First-principles data

According to MACE-MPA-0+D3(BJ) (machine-learned potential), ordered BiTe0.5Se0.5 (space group P3m1) (ε_biax = +0.75% in the (0001) plane) has an energy relative to the unstrained cell of 0.638 meV/atom and a mean in-plane stress, positive in tension of 0.428 GPa.
At the DFT-r2SCAN level, ordered W0.5Mo1.5N (space group Cm) (ε_biax = -4.5% in the (001) plane) shows a volume of 11.7 Å³ per atom.
At the DFT-PBE level, Mn3Ni3Ge2 (manganese nickel germanide) (space group R-3m) shows a formation energy of -0.09 eV per atom.
At the GFN1-xTB (tight binding) level, Ti2VCN2 (space group C2/m) (Immm order) shows a volume of 8.7 Å³ per atom.
At the B3LYP level, SrSnS2 (strontium tin sulfide) (space group P21/c) (in the unit cell of BaSnS2) shows a computed band gap of 2.56 eV.
According to HSEsol, Sc2InN3 (scandium indium nitride) (space group P4/mmm) (+3% [001] uniaxial strain) (remark: doubtful: the step to a band edge, which was taken from another method's bands, may not hold here) has a computed band gap of 1.18 eV.
At the HSE06@PBE level, CdTe (space group P6422) (+1% uniaxial strain along [0001]) (remark: doubtful: the step to a band edge, which was taken from another method's bands, may not hold here) shows a computed band gap of 0.82 eV. Experiment gives unstrained CdTe (zinc blende, F-43m) a band gap of 1.5 eV.
According to DFT-PBEsol, LaMnSi2 (space group Cmcm) (+2% biaxial strain in the (010) plane) has a longest distance from Mn to its first shell of neighbours of 2.403 Å and a strain normal to the (010) plane of -1.548 %.
At the DFT (LDA) level, HfTiTaN3 (hafnium titanium tantalum nitride) (space group P-3m1) (P-3m1 site ordering, fraction of unlike pairs = 33%) shows a bulk modulus of 325 GPa.
At the DFT-PBEsol level, hafnium silicate (HfSiO4) (space group Fmmm) ([010] axis strained by -2.4%, remaining dimensions unchanged) shows a mean electron effective mass of 0.76 electron masses.
According to PBE+SOC, a nanosheet of tungsten ditelluride (WTe2) has a mean electron effective mass of 0.36 electron masses.
At the LAK level, CaNbO2S (space group P4/mmm) shows a formation energy of -2.39 eV per atom.
At the PBEsol+D3(BJ) level, Ga2AlAs3 (gallium aluminum arsenide) (space group I-4m2) (ε_biax = +2% in the (001) plane) shows an energy relative to the unstrained cell of 5.994 meV/atom and a mean in-plane stress, positive in tension of 2.110 GPa.
According to PET-MAD-S 1.6 (machine-learned potential), ordered PbGe0.6Si0.4 (space group Cm) has a formation energy of 0.28 eV per atom.
According to GW (G₀W₀@PBE), ordered Na0.5Li0.5Br (space group P4/mmm) has a computed band gap of 6.94 eV.
At the DFT (LDA) level, 4H-ZnS (space group P63mc) (+1.6% biaxial strain in the (10-10) plane, other dimensions held) shows a mean electron effective mass of 0.17 electron masses. In experiments on unstrained ZnS (phase not stated), the electron mass is 0.28 m_e (300 K).
According to DFT-r2SCAN, ordered Sc0.5Al0.5N (space group Cm) has a mean electron effective mass of 1.12 electron masses.
According to DFT-PBEsol, YInN2 (space group P4/mmm) (-1% biaxial strain in the (001) plane) has a volume of 13.4 Å³ per atom.
At the DFT-r2SCAN level, W3Ge2Si4 (space group Cm) (ε_biax = +1.5% in the (100) plane) shows an energy relative to the unstrained cell of 10.09 meV/atom and a mean in-plane stress, positive in tension of 7.629 GPa.
At the GLLB-SC level, ordered InSe0.5S0.5 (space group P-3m1) shows a hole mass (harmonic mean over directions) of 0.276 m_e.
According to DFT-PBEsol, a sheet of Sn3ICl5 has a mean distance to the nearest neighbour of 2.869 Å, a height between the outermost atoms of 3.434 Å, a lattice constant a of 7.338 Å and a mean distance from the Sn site to its 6 nearest neighbours of 2.899 Å.
According to PBE+D3(BJ), germanium diselenide (GeSe2) (space group P-3m1) has a density of 5.736 g/cm³, a mean distance to the nearest neighbour of 2.574 Å, a lattice constant a of 3.601 Å, a lattice constant c of 5.943 Å and a mean distance from the Ge site to its 6 nearest neighbours of 2.574 Å. When GeSe2 (amorphous) is measured, the density is 4.22 g/cm³.
At the DFT-HSE06 level, a sheet of Bi2Sb2SeS3Te2 shows a computed smallest direct gap of 1.718 eV.
At the HSE06@PBE level, BaCaMg4P4 (barium calcium magnesium phosphide) (space group P2/m) (ε_biax = +2% in the (100) plane) shows a computed smallest direct gap of 1.966 eV.